First-principles data

| Compound | Symmetry | Theory | Calculated band gap [eV] |
|---|---|---|---|
| RhAl5 | I4/mcm | HSEsol | 0.00 |